{"formula": "slab model of the monoclinic ZrO2 (111) surface (P21/c, free-standing, 6 cation layers)", "case": "bare, doped with 1 Si for Zr per 49 Å² cell, dopants in the second cation layer", "xc": "r²SCAN on r²SCAN+rVV10 geometries", "remark": "not checked against measurements", "solution energy with α-cristobalite consumed and monoclinic ZrO2 released [eV per Si]": 1.589, "change in E_vac(dopant side) − E_vac(far side) due to doping [eV]": -0.02}
{"formula": "slab model of the monoclinic Hf0.5Zr0.5O2 (-111) surface (P21/c, free-standing, 6 cation layers)", "case": "Hf and Zr in alternate planes, 2×1 cell, bare, doped with 1 Si for Hf per 88 Å² cell, dopants in the middle layers", "xc": "PBEsol on r²SCAN+rVV10 geometries", "remark": "not checked against measurements", "solution energy with α-cristobalite consumed and monoclinic HfO2 released [eV per Si]": 2.089, "abs. change in face-to-face E_vac offset (doped vs. undoped) [eV]": 0.16}